Within r2SCAN+rVV10, bare Ni(111) following chlorine adsorption, 4.8 × 10¹⁴ cm⁻² Cl added (lateral cell area of 0.62 nm²) (remark: from a provisional projection; its electronic state is in doubt) is found to have an initial-state average ICOHP of the back bonds to Ni left unbroken, for surface Ni that gains 1 added Cl neighbours of -1.09 eV and a mean ICOHP per intact Ni–Ni back bond in the modified surface, surface Ni carrying 1 added Cl of -1.02 eV.